Simulation summary

Sc$_{2}$S (scandium sulfide) (space group P6$_{3}$/mmc, hexagonal), on the lattice of Sc2Se; r2SCAN; phonon contribution to the basal-plane electrical resistivity at 300 K 79.60 micro-ohm cm; 300 K lattice-scattering resistivity along c 85.09 micro-ohm cm; electron-phonon interaction constant lambda 0.688; electronic mean free path at T = 300 K 1.789 nm
Ti$_{2}$GaN (titanium gallium nitride) (space group R3m, rhombohedral); r2SCAN; phonon contribution to the basal-plane electrical resistivity at 300 K 18.89 micro-ohm cm; 300 K lattice-scattering resistivity along c 44.33 micro-ohm cm; electron-phonon interaction constant lambda 0.304; electronic mean free path at T = 300 K 6.492 nm
TaNb$_{2}$Mo$_{5}$ intermetallic (space group I4/mmm, tetragonal), on the lattice of TaW2Mo5; r2SCAN; phonon contribution to the basal-plane electrical resistivity at 300 K 4.242 micro-ohm cm; 300 K lattice-scattering resistivity along c 4.281 micro-ohm cm; electron-phonon interaction constant lambda 0.253; electronic mean free path at T = 300 K 18.63 nm
LaZrSi$_{3}$ (lanthanum zirconium silicide) (space group P6$_{3}$/mmc, hexagonal), on the lattice of LaTaSi3; r2SCAN; phonon contribution to the basal-plane electrical resistivity at 300 K 19.80 micro-ohm cm; 300 K lattice-scattering resistivity along c 20.97 micro-ohm cm; electron-phonon interaction constant lambda 0.210; electronic mean free path at T = 300 K 14.74 nm
MgPt$_{2}$Al intermetallic (space group I4/mmm, tetragonal); r2SCAN; phonon contribution to the basal-plane electrical resistivity at 300 K 5.436 micro-ohm cm; 300 K lattice-scattering resistivity along c 3.127 micro-ohm cm; electron-phonon interaction constant lambda 0.232; electronic mean free path at T = 300 K 35.71 nm
As1 Hf4 N2 Sn1 (space group P$\bar{6}$m2, hexagonal), on the lattice of Hf4AuSnN2; r2SCAN; phonon contribution to the basal-plane electrical resistivity at 300 K 24.93 micro-ohm cm; 300 K lattice-scattering resistivity along c 67.07 micro-ohm cm; electron-phonon interaction constant lambda 0.604; electronic mean free path at T = 300 K 5.472 nm
As1 Ba1 Si1 (space group P$\bar{6}$m2, hexagonal); PBEsol; phonon contribution to the basal-plane electrical resistivity at 300 K 59.23 micro-ohm cm; 300 K lattice-scattering resistivity along c 163.7 micro-ohm cm; electron-phonon interaction constant lambda 1.793; electronic mean free path at T = 300 K 2.161 nm
BaSr$_{2}$Cu intermetallic (space group P4mm, tetragonal); r2SCAN; phonon contribution to the basal-plane electrical resistivity at 300 K 42.50 micro-ohm cm; 300 K lattice-scattering resistivity along c 38.38 micro-ohm cm; electron-phonon interaction constant lambda 0.328; electronic mean free path at T = 300 K 7.184 nm